Computed values

monoclinic RbCa2InI6 in P21/m
functional: HSE
theoretical bandgap energy: 3.97 eV

tetragonal CaBe(CO3)2 in I-42d
functional: r²SCAN
mass per unit volume: 2.58 g cm⁻³
cohesive energy: 5.94 eV atom⁻¹

monoclinic Gd2Pt12B5 in Cm
functional: r²SCAN
average volume per atom: 14.7 Å³/atom

tetragonal ScCo2Ge2 in I4/mmm
functional: r²SCAN
mass per unit volume: 7.05 g cm⁻³
cohesive energy: 4.70 eV atom⁻¹
N(EF): 0.44 per eV per atom